Q: What does r2SCAN give for P42/nmc tetragonal Hf₀.₅Zr₀.₅O₂, Sc on 6.25% of cation sites, compensating O vacancies on 1.56% of O sites (Hf₁₅Zr₁₅Sc₂O₆₃ SQS supercell, one configuration, matched to the polar phase's (001) plane at -2% biaxial strain, own lowest-energy orientation) (remark: not checked against measurements)?
A: The shortest pseudocubic lattice parameter is 4.950 Å, the intermediate pseudocubic lattice constant is 5.113 Å and the longest cell edge in the pseudocubic setting is 5.152 Å.

Q: What does rev-vdW-DF2 give for CH₃N(CH)CCH/CoAl(110) with mixed Al/Co termination (remark: this method missed its lab check)?
A: The reaction energy to form it from the gases CH₄, NH₃ and H₂ is 4.29 eV.

Task: estimate the B3LYP-D4/C-PCM result for the first transition state in the aqueous cleavage of the Si-C bond of Si(OH)F2-CH2SiH3 (a cluster model of SiC or SiCO) by water (3 further explicit waters, in pure water, associative path; at this point: Si-O forms).
Answer: Si–C_LG distance (LG: leaving group) 1.850 Å, imaginary-mode frequency νi (magnitude) 113 cm-1, silicon–oxygen separation along the forming bond 2.253 Å and angle between the forming bond and the leaving-group bond 84 degrees

Task: estimate the transition-state theory on r2SCAN-D4//ωB97M-V result for the gas-phase reaction Ti(vinyl)Cl3 → TiHCl3 + C2H2 (remark: not checked against measurements; the saddle lies below the separated products).
Answer: log10 of the first-order rate coefficient at the high-pressure limit, in s⁻¹, at 200 °C -8.3, log10 of the first-order rate coefficient at the high-pressure limit, in s⁻¹, at 300 °C -4.5 and log10 of the first-order rate coefficient at the high-pressure limit, in s⁻¹, at 400 °C -1.8

Q: What does r2SCAN give for an O atom (bonded to 2 In, 1 Ga and 1 Zn; 3.19 Å from the defect) at an O vacancy holding two H (charge 0; as two H on metals; the missing O was bonded to 2 In and 2 Zn; nearest metals In at 2.2 Å, In at 2.2 Å, Zn at 2.6 Å, Zn at 3.1 Å and In at 3.7 Å) in amorphous 2:1:2 indium-gallium-zinc oxide (remark: not checked against measurements; a learned potential made the glass; with the core hole its sign may differ)?
A: The initial-state O 1s core-level shift (CLS) from the mean O binding energy in the defect-free film is 0.03 eV and the initial-state O 1s core-level binding energy shift relative to the same atom in the defect-free structure is -0.21 eV.

Task: estimate the ωB97M-V/C-PCM//B3LYP-D4 result for the aqueous-phase reaction between CH₃C(O)OOH and SiH(NH₂)₃ forming CH₃COOH and Si(OH)(NH₂)₃ (pure water as a continuum only, non-dissociated solutes at 1 mol/L) (remark: checked against only a few measurements).
Answer: ΔG_rxn at 25 °C -444.7 kJ/mol

Task: estimate the r2SCAN+rVV10 result for the etch step (*O)3SiF + H2(g) → (*O)2SiHF + *OH (H2 breaking the Si-O back bond) on amorphous SiO2 with 4.1 OH per nm² (at the Si that starts bonded to F at 1.58, O at 1.60, O at 1.61 and O at 1.63 Å, whose 1.63 Å bond breaks, 1.45 nm² cell) (remark: one patch of a glass that a learned potential made; one site of one small amorphous model; the reference surface relaxed to a lower form; the surface is metastable, as it has a lower form).
Answer: barrier ZPE correction (referenced to the adsorbed initial state) 0.08 eV, zero-point vibrational energy (ZPVE) contribution to the transition state energy relative to isolated reactants 0.14 eV, vibrational zero-point correction to ΔE_ads of the unreacted molecule 0.05 eV and zero-point energy difference, product minus isolated reactants 0.22 eV

Task: estimate the RPBE ΔSCF on r2SCAN+rVV10 geometries result for a Mg atom (bonded to 2 C, and to 4 Mo of the surface) of intact adsorbed MgCp2 on uncovered (110) face of molybdenum (adsorbed at a surface density of 0.89 × 10¹⁴ per cm²) (remark: its lab check passed, but had no case like this; partly dissociated, with a bond stretched by over 18%; its calibration, in a metal, may not carry over).
Answer: magnesium 2p3/2 electron binding energy below the Fermi level after calibration against a single experimental peak 49.75 eV

Q: What does r2SCAN-D4/SMD//B3LYP-D4 give for the splitting of the SiF-Si surface dimer at its Si-Si bond by HF₂⁻ dissolved in water, on a nine-atom Si(100) cage with added H termination that models silicon (3 extra explicit H2O, [etchant] = 1 M, associative pathway) (remark: this method missed its lab check)?
A: The ΔG of the reactant complex vs. separated reactants (25 °C) is 29.7 kJ/mol, the first transition-state free energy referenced to the reactants at infinite separation (silicon–fluorine bond formation, 25 °C) is 42.2 kJ/mol, the Gibbs free energy at 25 °C of adduct intermediate Int1 referenced to the infinitely separated reactants is 24.2 kJ/mol, the ΔG(separated reactants → TS2) for Si–Si bond cleavage at 25 °C is 39.4 kJ/mol, the ΔG of the second intermediate vs. separated reactants (bond broken, new group bound to the center, 25 °C) is 38.6 kJ/mol and the G_rel of TS3 (forming Si···O bond, 2 H transfers, zero at separated reactants, 25 °C) is 46.4 kJ/mol.

Q: What does harmonic transition-state theory on rev-vdW-DF2 give for AlH₂(N(CH₃)₃)* → AlH(N(CH₃)₃)* + H* on W(110) (remark: this method missed its lab check on barriers)?
A: The lg(k_fwd/s⁻¹) at 200 °C is 12.5, the lg(k_fwd/s⁻¹) at 300 °C is 12.7, the lg(k_fwd/s⁻¹) at 400 °C is 12.8 and the log10 kb (s⁻¹ per site, unit coverages) at 300 °C is 10.8.

Q: What does B2GP-PLYP-D3(BJ)//ωB97X-D3(BJ) give for the CrF⁺ + O + 2e⁻ channel in electron ionization of gaseous CrOF (remark: not checked against measurements; spin-contaminated)?
A: The thermodynamic energy threshold E_thr at 0 K is 12.78 eV.

Q: What does r2SCAN-D4//ωB97X-D3(BJ) give for the electron-induced heterolytic cleavage SiHBrI → SiHBr⁺ + I⁻ in the gas phase (remark: not checked against measurements)?
A: The thermodynamic energy threshold E_thr at 0 K is 7.99 eV.

Q: What does r2SCAN-D4//ωB97X-D3(BJ) give for the gas-phase dissociative ionization e⁻ + Ir(acac)(cod) → Ir(cod) + acac⁺ (rearranged) + 2 e⁻ (acac: acetylacetonato, cod: 1,5-cyclooctadiene) (remark: not checked against measurements)?
A: The thermodynamic energy threshold E_thr at 0 K is 13.57 eV.

Task: estimate the PBEsol on r2SCAN geometries result for shear displacement of 1/3[-12-10] across the (10-10) slip plane in AlN (aluminum nitride) [No. 186] (glide between the more closely spaced pair of atomic layers, 0.90 Å apart) (remark: not checked against measurements).
Answer: unstable stacking fault energy γ_usf with in-plane relaxation also allowed 3684 mJ/m²

Q: What does r2SCAN with HSE06 band edges give for a boron atom occupying a silicon lattice site in alpha-Si₃N₄ (6c site, 4 nitrogen neighbours, average distance 1.73 Å, chemical potentials fixed at the pure-element values) (remark: not checked against measurements)?
A: The defect formation energy E^f for a mid-gap Fermi level is 1.12 eV and the q minimizing the formation energy E_f(q) at EF = Eg/2 above the VBM is -1 e.

Q: What does ωB97M-V//ωB97X-D3(BJ) give for the gas-phase dissociation NMe3⁺ → NMe2⁺ + CH3 (parent molecule: trimethylamine) (remark: not checked against measurements; a ground state's spin is unsure; the ion is taken intact, though it has a lower isomer)?
A: The reaction energy for dissociation at 0 K is 4.38 eV.

Q: What does optB88-vdW//rev-vdW-DF2 give for the splitting of surface-bound CHOH into surface-bound CH and OH on the nitrogen-terminated (10-11) face of the epsilon phase of TaN (remark: the same calculation in rev-vdW-DF2 missed its lab check)?
A: The energy barrier for the surface reaction from the adsorbed initial state is 0.01 eV.

Q: What does LAK on r2SCAN geometries give for an O atom (bonded to 3 Ga; 2.56 Å from the defect) at an O vacancy holding two H (charge +2; as one H on metal and a hydroxyl; the missing O was bonded to 3 Ga; nearest metals Ga at 1.8 Å, Ga at 1.9 Å, Ga at 2.4 Å, Ga at 3.1 Å and Ga at 3.5 Å) in a-Ga₂O₃ (remark: such values missed their lab check; a learned potential made the glass)?
A: The ¹⁷O quadrupolar coupling constant C_Q is 6.48 MHz.

Q: What does transition-state theory on r2SCAN+rVV10 give for the reaction O-H* + MoO2Cl2 → O-MoO2Cl* + HCl on TiN(111), with a full layer of O in the places of the next N, and H on one O in three (0.93 nm² cell, gas at 10 Pa) (remark: this method missed its lab check on sticking probabilities; crowded by its periodic images; the adsorbed molecule is an ion; the path was followed in a higher electronic state)?
A: The log10 of the net rate per site in s⁻¹ at 150 °C, ignoring competing reactions is 1.9, the log10 of the net rate per site in s⁻¹ at 250 °C, ignoring competing reactions is 2.7, the log10 of the net rate per site in s⁻¹ at 350 °C, ignoring competing reactions is 2.2 and the log10 of the net rate per site in s⁻¹ at 450 °C, ignoring competing reactions is 1.8.

Q: What does rev-vdW-DF2 give for the reaction cyclo[C(CF3)CHC(CF3)OSiO]* → SiOC(CF3)(CHC(CF3)(O))* on Rh(111) (remark: this method missed its lab check)?
A: The energy barrier for the surface reaction from the adsorbed initial state is 0.21 eV.

Q: What does r2SCAN on HSE06 geometries give for As on Zn's site in wurtzite ZnO [P63mc] (charge +2, spin 1/2, about C3v symmetry, nucleus: O with 1 As at 1.86 Å and 3 Zn at 2.09 to 2.14 Å, 1.86 Å from the atom with the most spin, mean of 3 alike) (remark: this charge is never the stable one)?
A: The nuclear quadrupole coupling constant of ¹⁷O is -5.39 MHz and the Voronoi spin population of the atom is 0.156 electrons.

Q: What does ωB97M-V//r2SCAN+rVV10 give for tetrakis(ethylmethylamido)hafnium adsorbed on a full inhibitor layer of acetylacetone (enol) (bound by Hacac + OH* → C5H7O2* + H2O; 3.3 per nm²), less one molecule per cell, on non-crystalline HfO₂ with 6.7 surface OH groups per square nanometer (1.19 nm² supercell) (remark: not checked against measurements; crowded by its periodic images; one patch of a glass that a learned potential made)?
A: The molecular adsorption energy, E(surface + molecule) − E(surface) − E(molecule) is -1.13 eV.

Q: What does ωB97M-V//PBE0-D3(BJ) give for the gas-phase reaction [Mo(OiPr)4]2 → 2 Mo(OiPr)4 (remark: not checked against measurements; a ground state's spin is unsure)?
A: The ΔH_298K of dissociation is 204.6 kJ/mol, the ΔG (298 K, 1 bar) is 123 kJ/mol, the ΔG (500 K, 1 bar) is 70 kJ/mol and the ΔG (700 K, 1 bar) is 18 kJ/mol.

Task: estimate the ωB97M-V/SMD//B3LYP-D4 result for the aqueous-phase oxidation of Ge(SiH₃)(OH)₂-SiH₃ (a model cluster for SiGe) with H₂O₂ at the Ge-Si bond (no further explicit waters, etchant at 1 mol/L, one-step oxidation) (remark: this method missed its lab check; probably too high, as this functional overestimates saddles with a long O-O bond).
Answer: Gibbs energy of the transition state relative to the separated reactants (Ge-O forms, Si-O forms, Ge-Si breaks, O-O breaks and H transfer, 25 °C) 159.2 kJ/mol

Q: What does HSE06 ΔSCF on r2SCAN+rVV10 geometries give for a surface Mg atom (bonded to 5 O, and to Cl of the adsorbate; 0.2 Å above the adsorbate-free surface's top heavy atom) beside reacted HCl (split into Cl (on Mg) and H (on O)) on clean MgO(100) (adsorbed at a surface density of 0.71 × 10¹⁴ per cm²) (remark: its lab check passed, but had no case like this; other products may be lower)?
A: The ΔEB(Mg 2p3/2) relative to the substrate line is 0.75 eV.

Task: estimate the r2SCAN+rVV10 result for a single Ru adatom on Cl-terminated Si(111) (one Cl per surface Si atom) (remark: this method missed its lab check on metal adatoms; the adatom is metastable, as it's lower once it enters or rearranges the surface; it lies within the top layers, so is no ordinary adatom; may depend on the cell and k-mesh).
Answer: Ead, free-atom reference (negative for exothermic adsorption) -4.363 eV

Task: estimate the B2GP-PLYP-D3(BJ)//ωB97X-D3(BJ) result for gaseous Ge(SiH3)4 (name: tetrakis(silyl)germane).
Answer: vertical IP 9.53 eV

Task: estimate the ωB97M(2)//PBE0-D3(BJ) result for the gas-phase reaction Te(OMe)2 + NH3 → Te(NH2)(OMe) + MeOH (remark: not checked against measurements).
Answer: reaction enthalpy ΔHr at T = 298 K 8.2 kJ/mol

Task: estimate the PBEsol at r2SCAN's lattice result for a pair made of a carbon atom occupying a nitrogen lattice site and a carbon atom occupying a nitrogen lattice site in Si₂N₂O [No. 36] (q = +2, point group C1) (remark: the structure may be metastable in r2SCAN).
Answer: length of the defect's C-C bond 1.418 Å

Q: What does r2SCAN + transition-state theory with r2SCAN vibrations give for a missing aluminum atom in Al₅Mo intermetallic [No. 167] (remark: this method missed its lab check on diffusion in compounds)?
A: The log10 of the defect diffusivity in the basal plane in cm²/s at 300 °C is -6.9.

Task: estimate the PBE0-D3(BJ)//ωB97X-D3(BJ) result for the gas-phase dissociative electron attachment e⁻ + 1-C6H12 → nPr⁻ + allyl (parent molecule: 1-hexene, allyl: allyl radical) (remark: not checked against measurements).
Answer: thermodynamic energy threshold E_thr at 0 K 3.15 eV

Q: What does r2SCAN + Landauer transport give for Ru substituting for Si at the (011) twin boundary in C54 TiSi2 (3.53 solute atoms per nm², with a the shortest axis and c the longest) (remark: this method missed its lab check on pure metals' clean boundaries; may not be converged)?
A: The solute contribution to the specific grain boundary resistance is 1.19 fΩ m², the RA product is 2.02 fΩ m², the electron reflection coefficient R (mean) is 55.3 % and the Landauer conductance per unit cross-sectional area is 0.2736 ×10¹⁵ S/m².